| formula | symmetry | theory | remark | energy of mixing from MgZnTe2 and MgCdTe2 in the P3m1 structure [meV/atom] |
|---|---|---|---|---|
| trigonal Cd₂ZnMg₃Te₆ | No. 157 | PBE | doubtful: it includes the strain energy of another functional's geometry | -3.681 |
| trigonal CdZn₂Mg₃Te₆ | No. 157 | HSE06 | doubtful: it includes the strain energy of another functional's geometry | -2.828 |